Within r2SCAN, substitutional cadmium on the hafnium site in baddeleyite-type hafnium dioxide (N↑ − N↓ equivalent to 2 μB at q = +2 and 1 μB at q = +1) (remark: the same atoms are lower as another defect; one charge would lose its carrier to a band; depends on the cell's size; the host also self-traps holes; such energies were too low in their lab check) is found to have a vertical photoionization energy for hole emission from charge state +2 of 0.12 eV.